* TlPbBr3 in Pnma: vdW-DF-cx (remark: doubtful: it includes the strain energy of another functional's geometry) formation energy per atom -1.2 eV/atom
* Cd₂MgSSe₂ in #164: r2SCAN atomic volume 21 Å³/atom